DFT results

AgCu4I5 (I-4, #82)
functional: HSE06 hybrid DFT
theoretical bandgap energy: 2.54 eV

Ti3PtAuC2 (P2/m, #10)
functional: revTPSS
theoretical bandgap energy: 0.00 eV

ScAl3Te6 (P-31c, #163)
functional: G0W0 with spin-orbit coupling
theoretical bandgap energy: 2.57 eV

HgTiO3 (mercury titanate) (P21/c, #14)
functional: DD-r2SCANH with spin-orbit coupling
theoretical bandgap energy: 4.43 eV

chalcopyrite BeSiAs2 (I-42d, #122)
functional: HSE06+D3
theoretical bandgap energy: 1.56 eV

SrLa2Te4 (I-42d, #122)
functional: HSE06 hybrid DFT
theoretical bandgap energy: 1.89 eV

Ho2Te4O11 (C2/c, #15)
functional: HSE06 hybrid DFT
remark: 4f levels left out
theoretical bandgap energy: 4.62 eV

AuTaO2F2 (Cmmm, #65)
functional: HSE06 hybrid DFT
theoretical bandgap energy: 1.35 eV

Ru5Rh7 (P3m1, #156)
functional: r2SCAN meta-GGA
theoretical bandgap energy: 0.00 eV

K2Ir3Sb3 (P63/mcm, #193)
functional: r2SCAN+rVV10
theoretical bandgap energy: 1.10 eV

Zn8In2O11 (Immm, #71)
functional: DD-r2SCANH with spin-orbit coupling
theoretical bandgap energy: 3.02 eV

NaGeB3 (R-3m, #166)
functional: DD-r2SCANH with spin-orbit coupling
theoretical bandgap energy: 3.60 eV